First-principles data

formula	case	functional	remark	result
melt-quenched amorphous InGaZnO₄ (quench rate 270 K/ps)	Ga atom (bonded to 4 O; 3.13 Å from the defect) at interstitial H (charge +1; as a hydroxyl; nearest metals Ga at 2.4 Å, In at 2.6 Å, In at 2.8 Å, Zn at 2.9 Å and Ga at 3.1 Å)	r2SCAN meta-GGA	not checked against measurements; a learned potential made the glass; without the cell's charged background, about 0.2 eV higher per unit of positive charge; with the core hole its sign may differ	initial-state ΔBE(Ga 1s) vs. the Ga mean in the defect-free film -0.28 eV; Ga 1s binding energy shift in the initial-state approximation, relative to the same atom without the defect 0.04 eV
amorphous SiO2 with 4.1 OH per nm²	reaction O-H* + HfCl4 → O-HfCl3* + HCl at a full inhibitor layer of methanesulfonic acid (bound by MeSO3H + OH* → CH3SO3* + H2O; 3.4 per nm²), less one molecule per cell,, 1.45 nm² cell, gas at 10 Pa	transition-state theory on ωB97M-V//r²SCAN+rVV10	not checked against measurements; one patch of a glass that a learned potential made; the slab has a lower form; with estimated vibrations	log10(net TOF / s⁻¹) at 150 °C, without competing reactions 1.8; log10(net TOF / s⁻¹) at 250 °C, without competing reactions 3.4; log10(net TOF / s⁻¹) at 350 °C, without competing reactions 2.9